Simulation summary

Compound	Symmetry	System	Functional	Remark	Result
Y2Co2Zn	P4/mbm, #127	Li substituting for Zn (LiZn), 1 of 6 replaced	r2SCAN	-	D(E) averaged from about 0.4 eV below to about 0.4 eV above E_F 0.814 states/eV per atom; spin polarisation of the electronic states near the Fermi level -34.34 %; total magnetic moment per cell 12.06 μB; largest atomic spin magnetic moment 1.520 μB
Mo2V2S7Te	P3m1, #156	neutral Te-on-S antisite (Te_S) (site 6 of 7), 36 atoms per supercell	r2SCAN	doubtful	D(E) averaged from about 0.4 eV below to about 0.4 eV above E_F 0.206 states/eV per atom